We ran vdW-DF-C09 on a neutral silver-on-yttrium antisite (Ag_Y) in trigonal MgYAg (P31m, #157) (calculated in a cell of 27 atoms) and found that its density of states within about 0.4 eV of the Fermi level is 0.800 states/eV per atom.

We ran vdW-DF-C09 on a neutral sulfur monovacancy (V_S) (next to 3 Ta) in hexagonal TaMoS₄ (P6̄m2, #187) (calculated in a cell of 24 atoms) and found that its density of states within about 0.4 eV of the Fermi level is 0.253 states/eV per atom.

When Cd substituting for Ga (4-fold site) in SrGa4 (I4/mmm) (12.5% Cd) is calculated with DFT-LDA, the density of states within about 0.4 eV of the Fermi level is 0.273 states/eV per atom.

When a neutral silicon monovacancy (V_Si) (next to 9 Si, 1 Ti, 1 W and 3 Zr) in monoclinic ZrTiWSi₆ (P2, #3) (calculated in a cell of 36 atoms) is calculated with DFT (PBEsol), the density of states within about 0.4 eV of the Fermi level is 0.368 states/eV per atom.

We ran r2SCAN meta-GGA on a palladium-for-platinum substitution (Pd_Pt) in tetragonal PtNiAl₂ (I4/mmm, #139) (1 of 8 replaced) and found that its density of states within about 0.4 eV of the Fermi level is 0.392 states/eV per atom.

When tetragonal VTaC₂ (P4/mmm, #123) is calculated with DFT (PBEsol), the density of states within about 0.4 eV of the Fermi level is 0.499 states/eV per atom.

We ran DFT (PBE) on a neutral silicon-on-tungsten antisite (Si_W) in orthorhombic TaW₂Si₆ (Fmmm, #69) (calculated in a cell of 27 atoms) and found that its density of states within about 0.4 eV of the Fermi level is 0.267 states/eV per atom.

We ran rev-vdW-DF2 on monoclinic ZrPtS₂Te₂ (Pm, #6) and found that its density of states within about 0.4 eV of the Fermi level is 0.247 states/eV per atom.

When monoclinic Hf₂Ta₃C₅ (C2/m, #12) is calculated with optB86b-vdW, the density of states within about 0.4 eV of the Fermi level is 0.272 states/eV per atom.

We ran DFT (PBE) on hexagonal TiCo₆Si₅Ge (P6̄m2, #187) and found that its density of states within about 0.4 eV of the Fermi level is 0.700 states/eV per atom and its energy of mixing from TiCo6Ge6 and TiCo6Si6 in the P6/mmm structure is 13.08 meV/atom.

We ran DFT (PBEsol) on a neutral oxygen monovacancy (V_O) (site 6 of 6) in orthorhombic WReO₆ (Cmmm, #65) (calculated in a cell of 24 atoms) and found that its density of states within about 0.4 eV of the Fermi level is 0.273 states/eV per atom.

We ran DFT (PBE) on trigonal SnGeSi (P3̄m1, #164) (remark: doubtful) and found that its density of states within about 0.4 eV of the Fermi level is 0.081 states/eV per atom.

We ran DFT (PBEsol) on a tungsten-for-niobium substitution (W_Nb) in tetragonal TaNb₂Co₃ (P4/mmm, #123) (1 of 8 replaced) and found that its density of states within about 0.4 eV of the Fermi level is 1.171 states/eV per atom, its spin polarisation near the Fermi level is -12.15 %, its net spin moment of the cell is 20.27 μB and its largest spin moment on one atom is 1.408 μB.

When a neutral platinum-on-selenium antisite (Pt_Se) in 1T-platinum diselenide ((0001)-oriented, in-plane biaxial strain of +2.4%, supercell size 27 atoms) is calculated with GFN1-xTB (tight binding) (remark: doubtful: it relaxed to a cell whose proportions differ from the given one's by over 8%), the density of states within about 0.4 eV of the Fermi level is 0.300 states/eV per atom.

We ran rev-vdW-DF2 on a boron-for-carbon substitution (B_C) (next to 3 Hf, 1 Nb and 2 Ta) in monoclinic Hf₂TaNbC₄ (P2/m, #10) (x_B = 25%) and found that its density of states within about 0.4 eV of the Fermi level is 0.260 states/eV per atom.

We ran DFT (PBE) on a niobium-for-tungsten substitution (Nb_W) in hexagonal HfWN₂ (P6̄m2, #187) (x_Nb = 25%) and found that its density of states within about 0.4 eV of the Fermi level is 0.174 states/eV per atom.

We ran optB88-vdW on a bismuth-for-tantalum substitution (Bi_Ta) in trigonal TaWMoN₃ (P3m1, #156) (1 of 4 replaced) and found that its density of states within about 0.4 eV of the Fermi level is 0.469 states/eV per atom.

When P substituting for C in TaWCN (Pmm2) (1 in 8) is calculated with DFT (PBEsol) (remark: doubtful: the average over energy may be far from the value at the Fermi level itself, and can even change the other way), the density of states within about 0.4 eV of the Fermi level is 0.099 states/eV per atom.

We ran DFT (PBE) on a bismuth-for-niobium substitution (Bi_Nb) in rhombohedral HfNbCN (R3m, #160) (1 of 7 replaced) and found that its density of states within about 0.4 eV of the Fermi level is 0.305 states/eV per atom.

When SrSc2HfGe2 (I4mm) is calculated with PW91 (remark: doubtful: the average over energy may be far from the value at the Fermi level itself, and can even change the other way), the density of states within about 0.4 eV of the Fermi level is 0.995 states/eV per atom.

We ran r2SCAN+D3(BJ) on a cadmium-for-silver substitution (Cd_Ag) in hexagonal silver(I) oxide (P3̄m1, #164) (1 of 18 replaced) and found that its density of states within about 0.4 eV of the Fermi level is 0.490 states/eV per atom.

We ran SCAN on a tantalum-for-niobium substitution (Ta_Nb) (site 5 of 5) in orthorhombic TiNb₇N₈ (Pmm2, #25) (x_Ta = 14.3%) and found that its density of states within about 0.4 eV of the Fermi level is 0.262 states/eV per atom.

When a neutral aluminum-on-cobalt antisite (Al_Co) (6-fold site) in hexagonal Co₂Al₅ (P6₃/mmc, #194) (calculated in a cell of 28 atoms) is calculated with DFT (PBEsol), the density of states within about 0.4 eV of the Fermi level is 0.336 states/eV per atom.

When cubic ZrCo₂ (Fd3̄m, #227) is calculated with DFT (PBEsol), the density of states within about 0.4 eV of the Fermi level is 1.242 states/eV per atom.

We ran DFT (PBE) on a neutral Hf vacancy in HfZr3N4 (C2/m) (32-atom cell) and found that its density of states within about 0.4 eV of the Fermi level is 0.267 states/eV per atom.

When a neutral nitrogen monovacancy (V_N) (site 3 of 4) in trigonal WMoN₂ (P3m1, #156) (calculated in a cell of 32 atoms) is calculated with PW91, the density of states within about 0.4 eV of the Fermi level is 0.372 states/eV per atom.

When a neutral N interstitial in HfTiC2 (R-3m) (28-atom cell) is calculated with optB88-vdW, the density of states within about 0.4 eV of the Fermi level is 0.203 states/eV per atom.

When an isolated sheet of SnSiS₂TeSe is calculated with DFT (PBE), the density of states within about 0.4 eV of the Fermi level is 0.199 states/eV per atom.

We ran DFT (PBEsol) on a tin-for-antimony substitution (Sn_Sb) in trigonal CaZn₂Sb₂ (P3̄m1, #164) (1 of 12 replaced) and found that its density of states within about 0.4 eV of the Fermi level is 0.116 states/eV per atom.

When tetragonal Pd₅CdSe (P4/mmm, #123) is calculated with SCAN, the density of states within about 0.4 eV of the Fermi level is 0.335 states/eV per atom.

We ran DFT (PBEsol) on a titanium-for-hafnium substitution (Ti_Hf) in trigonal HfNbAlC (P3̄m1, #164) (1 of 8 replaced) and found that its density of states within about 0.4 eV of the Fermi level is 0.345 states/eV per atom.

When a germanium-for-silicon substitution (Ge_Si) in FeB-type titanium monosilicide (Pnma, #62) (1 of 16 replaced) is calculated with r2SCAN meta-GGA, the density of states within about 0.4 eV of the Fermi level is 0.382 states/eV per atom.